First-principles data

Formula	Symmetry	Functional	Remark	Lattice thermal conductivity along the a axis at room temperature from the Boltzmann transport equation with r2SCAN+U [W/m-K]	b-axis lattice thermal conductivity κl at room temperature from Boltzmann transport theory at the r²SCAN+U level [W/m-K]	r²SCAN+U Boltzmann transport lattice thermal conductivity κ_lat along [001] at room temperature [W/m-K]	Maximum directional κL at room temperature from the r2SCAN+U phonon Boltzmann transport equation [W/m-K]	Directionally averaged isotopically pure lattice thermal conductivity κ_lat at room temperature from the Boltzmann transport equation with r²SCAN+U [W/m-K]
Ni2FeTi3(PO4)6	R3	r2SCAN+U	without scattering by spins	2.62	2.62	2.26	2.62	2.50